DFT results

formula  symmetry  case  functional  work function Φ [eV]
tetragonal Co4Pt5Zn (110)  P4/mmm, tetragonal  5.7-Å-thick slab  PBEsol  5.18
orthorhombic Mg2Pd5Al (100)  Pbam, orthorhombic  5.4-Å-thick slab  PBEsol  4.06
Ni3Cu2Ga  Cmmm  (100) surface, 3.7 Å film  HSEsol+SOC  4.86
rhombohedral Co2Pd3 (10-11)  R-3m, rhombohedral  9.2-Å-thick slab  PBEsol  4.87